DFT results

Ti-Fe compound TiFe (Pm-3m), hole-type charge carriers by HSE06 + SOC → Seebeck coefficient at 900 K (doping 1e+18 per cm³) 10 μV/K, Seebeck coefficient at 900 K (doping 1e+19 per cm³) 10 μV/K, Seebeck coefficient at 900 K (doping 1e+20 per cm³) 10 μV/K, Seebeck coefficient at 900 K (doping 1e+21 per cm³) 15 μV/K
Sr3Ga2P4 (strontium gallium phosphide) (C2/c), hole-type charge carriers by r²SCAN + SOC → Seebeck coefficient at 900 K (doping 1e+18 per cm³) 572 μV/K, Seebeck coefficient at 900 K (doping 1e+19 per cm³) 376 μV/K, Seebeck coefficient at 900 K (doping 1e+20 per cm³) 195 μV/K, Seebeck coefficient at 900 K (doping 1e+21 per cm³) 83 μV/K
Li7NbO6 (R3), electrons by HSE06 + SOC → Seebeck coefficient at 900 K (doping 1e+18 per cm³) -864 μV/K, Seebeck coefficient at 900 K (doping 1e+19 per cm³) -665 μV/K, Seebeck coefficient at 900 K (doping 1e+20 per cm³) -467 μV/K, Seebeck coefficient at 900 K (doping 1e+21 per cm³) -268 μV/K
KZnB3O6 (P-1), hole-type charge carriers by r²SCAN + SOC → Seebeck coefficient at 900 K (doping 1e+18 per cm³) 822 μV/K, Seebeck coefficient at 900 K (doping 1e+19 per cm³) 624 μV/K, Seebeck coefficient at 900 K (doping 1e+20 per cm³) 425 μV/K, Seebeck coefficient at 900 K (doping 1e+21 per cm³) 227 μV/K